Simulation summary

According to optB88-vdW, Ca2OsBiO6 (R-3) has a largest on-site spin moment of 1.784 μB. At the r2SCAN level, cubic MgCo₆GaC₂ (Fm-3m) (remark: doubtful: it includes the strain energy of another functional's geometry) shows a formation energy from the elements of 0.02 eV atom⁻¹. At the PBEsol level, tetragonal Nb₄O₅ (P4₂/nmc) ((110)-plane biaxial strain: -2.4%) shows a DOS within ~0.4 eV of EF of 0.279 states/eV per atom, a strain energy per atom of 19.96 meV per atom and a ⟨σ∥⟩ (tension positive) of -11.43 GPa. According to r2SCAN, cubic MgPd₂Ag (Fm-3m) has a formation energy from the elements of -0.44 eV atom⁻¹. At the N12 level, orthorhombic InGaAsSb (Pmmn) (lattice parameters set to InAlAsSb values) (remark: doubtful) shows a DOS within ~0.2 eV of EF of 0.392 states/eV per atom. According to MACE-MPA-0 (machine-learned potential), orthorhombic Ba₄Sr₆PdRh (Pmmm) has a bulk elastic modulus of 15 GPa. According to r2SCAN, Pb2SnO4 (I4/mmm) (at 3 GPa) has a conduction-band effective mass of 0.41 m0. At the PBEsol level, cubic Y₂BiTe (Fd-3m) shows an average volume per atom of 29.3 Å³ per atom. At the EAM (force field) level, tetragonal Fe₄CoPd₂Ni (P4/mmm) shows an average volume per atom of 12.5 Å³ per atom. At the PBEsol level, tetragonal Sc₂CrCu₉ (P4/mmm) shows a DOS within ~0.4 eV of EF of 0.658 states/eV per atom, a DOS spin polarization near EF of -0.46 % and a largest on-site spin moment of 3.396 μB. At the HISS level, tetragonal Hf₃Ga₂ (P4/mbm) ((001)-plane biaxial strain: +2%) shows a DOS within ~0.2 eV of EF of 0.680 states/eV per atom and a ⟨σ∥⟩ (tension positive) of 0.603 GPa. According to LDA, hexagonal Rb₄KNaSb₂ (P-6m2) has a calculated band-gap energy of 0.00 eV.